compound; space group; method; remark; formation energy [eV per atom]; lab value
LaCu5; F-43m; r2SCAN+SOC; -; -0.09; LaCu5 (P6/mmm): formation enthalpy = -75.7 kJ/mol (298 K)
trigonal AsGa5InSb5; P3m1, no. 156; PET-MAD-S 1.6 (machine-learned potential); -; -0.26; -
Pd5Ni; C2/m; HSE06; doubtful: the cell isn't fully relaxed; -0.18; -
orthorhombic ordered Ga0.5Al0.5Bi; Pmm2, no. 25; r²SCAN; -; -0.01; -
orthorhombic GeHfO8Ti2; Cmmm, no. 65; MS1; -; -2.92; -
tetragonal AgCu2SbTe4; I-42m, no. 121; LDA; doubtful: it includes the strain energy of another functional's geometry; 0.05; -
Ge9Si7; P3m1; OFR2; doubtful: it includes the strain energy of another functional's geometry; 0.02; -
monoclinic Ba2LaO6Rh; C2/m, no. 12; BEEF-vdW; doubtful: it includes the strain energy of another functional's geometry; -2.33; -